DFT results

With transition-state theory on HSE06-D3(BJ)//r2SCAN+rVV10, we obtain for the reaction MoCl5 → MoCl4* + Cl* on aminated monoclinic HfO2(001), with 3.8 bridging NH2 and 3.8 bridging OH per nm² (1.06 nm² cell, gas at 10 Pa) (remark: r2SCAN+rVV10 missed its lab check on sticking probabilities; a higher saddle may lie on the way; an unconfirmed saddle; the adsorbed molecule has a nearly broken bond; the saddle may be that of another motion; the slab has a lower form; with estimated vibrations) a log10 of the rate constant of the reaction from the adsorbed state in s⁻¹ (250 °C) of 12.9.